r2SCAN+rVV10 run on glassy tin aluminum oxide (Al/(Sn+Al) = 0.27) (remark: a learned potential made the glass) finished: dens. = 5.92 g/cm^3
r²SCAN run on melt-quenched amorphous Fe–Si–B (66 at.% Fe, 18 at.% Si and 16 at.% B) (remark: a learned potential made the glass) finished: mass density ρm = 6.750 g/cm^3, average coordination number = 11.955, avg. bond length = 2.472 angstrom, energy of formation = -0.068 eV per atom
r2SCAN+rVV10 run on glassy tin gallium hafnium silicon oxide (Ga/(Sn+Ga+Hf+Si) = 0.2, Hf/(Sn+Ga+Hf+Si) = 0.1, Si/(Sn+Ga+Hf+Si) = 0.08) (remark: a learned potential made the glass) finished: dens. = 6.30 g/cm^3
r2SCAN+rVV10 run on glassy Sb–Te (14 at.% Sb and 86 at.% Te) (remark: a learned potential made the glass) finished: dens. = 5.83 g/cm^3
r²SCAN run on melt-quenched amorphous Co–Zr (89 at.% Co and 11 at.% Zr) (remark: a learned potential made the glass; some cells are partly ordered) finished: dens. = 8.57 g/cm^3
r2SCAN+rVV10 run on glassy tin gallium oxide (Ga/(Sn+Ga) = 0.2) (remark: a learned potential made the glass) finished: mass density ρm = 6.394 g/cm^3, E-modulus = 124.839 GPa, cation coordination number (mean) = 5.769, avg. bond length = 2.045 angstrom, energy of formation = -1.776 eV per atom
r2SCAN+rVV10 run on glassy silicon strontium oxide (Sr/(Si+Sr) = 0.26) (remark: a learned potential made the glass) finished: dens. = 2.97 g/cm^3
r2SCAN+rVV10 run on glassy AlHfSiON (21.9 at.% Al, 9.5 at.% Hf, 8.4 at.% Si, 43.4 at.% O and 16.9 at.% N) (remark: a learned potential made the glass) finished: dens. = 4.84 g/cm^3